{"compound": "ZrCo3Ni3Si6", "space_group": "Cmm2", "method": "DFT (PBEsol)", "mean distance from Ni to its 10 nearest neighbours [Å]": 2.419}